Relaxed structures from a DFT study of the etch step *Sn + *OH + HCl(g) → *Sn-Cl + H2O(g) (HCl turning OH into H2O) on hydroxylated rutile SnO2(110), with 4.7 terminal OH and 4.7 bridging OH per nm²

They can include metastable forms and reference structures, such as a clean host or a free molecule. Learned potentials proposed many of the starting structures, and made any amorphous part.

A slab (ClH23O107Sn48), relaxed in r2SCAN+rVV10 with the first 90 atoms held:
179
Lattice="11.7086 0 0 4.0184 10.9974 0 0 0 30" pbc="T T F"
H 0.828 0.143 6.003
H 3.453 1.976 6.006
H 6.062 3.806 6
H 8.692 5.643 6.003
H 11.317 7.475 6.007
H 13.927 9.304 6.001
O 2.922 1.295 6.444
O 5.537 3.125 6.444
O 8.164 4.962 6.444
O 10.786 6.794 6.445
O 13.402 8.622 6.445
O 4.319 10.459 6.444
H 6.565 1.755 6.693
H 9.187 3.588 6.692
H 11.807 5.422 6.694
H 2.718 7.256 6.695
H 5.341 9.089 6.694
H 7.963 10.921 6.693
O 7.095 1.01 7.107
O 9.716 2.843 7.107
O 12.337 4.676 7.109
O 3.249 6.51 7.108
O 5.871 8.343 7.108
O 8.492 10.176 7.108
O 9.669 0.12 8.24
O 12.29 1.953 8.241
O 3.202 3.786 8.242
O 5.824 5.619 8.24
O 8.445 7.452 8.241
O 11.066 9.284 8.242
Sn 2.659 1.777 8.392
Sn 5.279 3.61 8.392
Sn 7.901 5.443 8.391
Sn 10.522 7.275 8.392
Sn 13.143 9.109 8.392
Sn 4.056 10.942 8.392
Sn 8.5 1.793 8.464
Sn 11.122 3.626 8.466
Sn 2.034 5.459 8.466
Sn 4.655 7.292 8.465
Sn 7.277 9.125 8.466
Sn 9.898 10.958 8.466
O 4.719 1.633 8.638
O 7.339 3.466 8.635
O 9.961 5.299 8.638
O 12.582 7.132 8.639
O 3.494 8.965 8.635
O 6.116 10.798 8.637
O 7.262 0.776 9.745
O 9.883 2.609 9.745
O 12.504 4.442 9.746
O 3.417 6.274 9.745
O 6.038 8.107 9.745
O 8.659 9.94 9.746
O 11.658 0.071 10.449
O 2.571 1.904 10.45
O 5.192 3.738 10.449
O 7.813 5.571 10.449
O 10.434 7.403 10.45
O 13.055 9.236 10.45
Sn 1.314 0.911 11.747
O 5.114 1.058 11.712
Sn 3.936 2.744 11.747
O 7.735 2.891 11.712
Sn 6.556 4.577 11.747
O 10.356 4.724 11.713
Sn 9.178 6.41 11.747
O 12.977 6.557 11.713
Sn 11.799 8.243 11.747
O 3.89 8.39 11.713
Sn 14.42 10.076 11.748
O 6.511 10.223 11.714
Sn 7.173 0.905 11.802
Sn 9.794 2.737 11.802
Sn 12.415 4.57 11.802
Sn 3.328 6.403 11.802
Sn 5.949 8.236 11.802
Sn 8.57 10.069 11.803
O 9.226 0.759 11.857
O 11.847 2.592 11.857
O 2.76 4.425 11.857
O 5.381 6.258 11.858
O 8.002 8.091 11.858
O 10.623 9.924 11.857
O 2.657 1.782 13.054
O 5.278 3.615 13.054
O 7.899 5.448 13.054
O 10.52 7.281 13.055
O 13.141 9.114 13.055
O 4.054 10.947 13.054
O 7.122 0.975 13.85
O 9.743 2.807 13.848
O 12.366 4.64 13.847
O 3.278 6.473 13.846
O 5.903 8.307 13.847
O 8.523 10.139 13.851
O 9.64 0.164 15.045
O 12.263 1.998 15.049
O 3.178 3.829 15.047
O 5.796 5.659 15.048
O 11.039 9.33 15.046
Sn 11.694 0.019 15.099
Sn 2.608 1.851 15.099
Sn 5.229 3.683 15.104
Sn 7.85 5.519 15.099
Sn 4.622 7.343 15.149
Sn 10.472 7.351 15.099
O 8.419 7.498 15.051
Sn 13.092 9.183 15.1
Sn 5.846 0.012 15.16
O 4.668 1.698 15.193
Sn 8.464 1.844 15.155
O 7.287 3.53 15.193
Sn 11.085 3.679 15.155
O 9.908 5.365 15.183
Sn 13.709 5.51 15.153
O 12.531 7.197 15.186
O 3.442 9.029 15.187
Sn 7.244 9.181 15.16
O 6.063 10.864 15.181
O 12.453 4.517 16.448
O 3.367 6.347 16.448
O 5.987 8.175 16.443
O 7.204 0.86 16.463
O 9.82 2.691 16.453
O 8.603 10.036 16.464
O 11.606 0.144 17.151
O 2.538 1.965 17.155
O 5.148 3.794 17.169
O 7.768 5.63 17.155
O 10.388 7.474 17.152
O 13.003 9.311 17.155
O 10.305 4.788 18.244
O 6.45 10.279 18.227
O 7.674 2.94 18.32
O 12.93 6.618 18.26
O 3.841 8.447 18.258
Sn 1.283 0.956 18.431
O 5.094 1.133 18.355
Sn 3.894 2.791 18.446
Sn 6.526 4.63 18.435
Sn 9.148 6.46 18.432
Sn 11.768 8.287 18.436
Sn 14.393 10.118 18.43
Sn 7.141 0.953 18.524
Sn 9.752 2.812 18.509
Sn 12.363 4.643 18.505
Sn 3.28 6.471 18.506
Sn 5.899 8.307 18.497
Sn 8.514 10.14 18.53
O 9.214 0.802 18.64
O 11.827 2.632 18.639
O 5.359 6.302 18.647
O 7.974 8.126 18.644
O 10.591 9.957 18.641
O 2.728 4.464 18.65
O 2.686 1.73 19.792
O 5.248 3.663 19.807
O 7.932 5.408 19.793
O 10.552 7.237 19.789
O 13.174 9.075 19.788
O 4.083 10.907 19.789
H 3.207 0.961 20.201
H 8.474 4.673 20.207
H 11.083 6.49 20.203
H 13.702 8.333 20.208
H 4.613 10.164 20.206
H 5.707 3.006 20.372
O 5.646 8.794 20.446
O 9.566 3.339 20.453
O 12.094 5.119 20.45
O 3.027 6.955 20.453
O 8.122 10.574 20.453
H 7.528 9.9 20.818
Cl 7.01 1.273 20.931
H 9.09 2.657 20.949
H 11.537 4.447 20.871
H 2.506 6.274 20.903
H 5.132 8.112 20.9
